Computed values

monoclinic HfO2 [P21/c], Sc on Hf's site next to interstitial Li, charge +1, spin 1/2, about C1 symmetry, nucleus: O with 3 Hf at 2.03 to 2.18 Å, 2.79 Å from the atom with the most spin
functional: PBEsol on HSE06 geometries
a$_{iso}$(¹⁷O): -4.57 MHz
¹⁷O anisotropic hfi parameter (A∥ − a)/2: -9.18 MHz
net unpaired spin inside the atomic Voronoi polyhedron: 0.058 electrons

monoclinic zirconium oxide [P2$_{1}$/c], Y substitutional on Zr (Y$_\text{Zr}$), charge 0, spin 1/2, about C1 symmetry, nucleus: O with 2 Zr at 2.17 to 2.19 Å and 1 Y at 2.37 Å, with the most spin
functional: r2SCAN on HSE06 geometries
remark: a lower, rearranged state exists; in a test radical the isotropic part was over 25% off the all-electron value
a$_{iso}$(¹⁷O): -78.6 MHz
¹⁷O anisotropic hfi parameter (A∥ − a)/2: -102 MHz

alpha-Al2O3 [R-3c], Cl on O's site next to N on O's site, charge +1, spin 1/2, about C1 symmetry, nucleus: O with 4 Al at 1.86 to 2.00 Å, 2.64 Å from the atom with the most spin
functional: PBEsol on HSE06 geometries
a$_{iso}$(¹⁷O): -11.6 MHz
¹⁷O anisotropic hfi parameter (A∥ − a)/2: -8.40 MHz
C$_{Q}$(¹⁷O): 2.12 MHz
net unpaired spin inside the atomic Voronoi polyhedron: 0.051 electrons